Computed values

At the DFT (r2SCAN) level, Cd substituting for Al in LuAlO3 in R3c (25% Cd) shows a lattice constant a of 5.325 Å, a lattice constant c of 13.71 Å, a mean distance from the doped site to its 6 nearest neighbours of 2.221 Å and a change in volume per atom of 12.36 %.
At the DFT (PBE) level, Si substituting for Sb in Li2PtSb in F-43m (1/8 substitution) shows a lattice constant a of 6.309 Å, a mean distance from the doped site to its 8 nearest neighbours of 2.533 Å and a change in volume per atom of -2.135 %.
According to DFT (PBE), Mo3CrN4 in P-3m1 (remark: doubtful) has a lattice constant a of 2.838 Å, a lattice constant c of 11.06 Å, a density of 8.518 g/cm³, a mean distance to the nearest neighbour of 2.128 Å and a shortest distance between two atoms of 2.081 Å.
According to DFT (PBEsol), GeSi5 in C2/m has a lattice constant a of 6.678 Å, a lattice constant b of 11.57 Å and a lattice constant c of 6.375 Å.
According to DFT (PBE), RhCo in P-6m2 has a lattice constant a of 2.657 Å, a lattice constant c of 4.198 Å, a density of 10.47 g/cm³, a mean distance to the nearest neighbour of 2.600 Å and a shortest distance between two atoms of 2.600 Å.
At the DFT (PBE) level, N substituting for C (site 1 of 6) in SnSi5C6 in P3m1 (1 in 18) shows a lattice constant a of 3.174 Å, a lattice constant c of 15.62 Å, a mean distance from the doped site to its 4 nearest neighbours of 1.951 Å and a change in volume per atom of -0.504 %.
According to PBE+D3(BJ), Cl substituting for S in Janus PtSSe in P3m1 (16.7% Cl doping) has a lattice constant a of 3.684 Å, a lattice constant c of 4.822 Å, a mean distance from the doped site to its 3 nearest neighbours of 2.583 Å and a change in volume per atom of 2.694 %.
According to PBE+D3(BJ), Cl substituting for S in Sb2STe2 in R3m (1/7 substitution) has a lattice constant a of 4.197 Å, a lattice constant c of 28.32 Å, a mean distance from the doped site to its 3 nearest neighbours of 2.979 Å and a change in volume per atom of 1.228 %.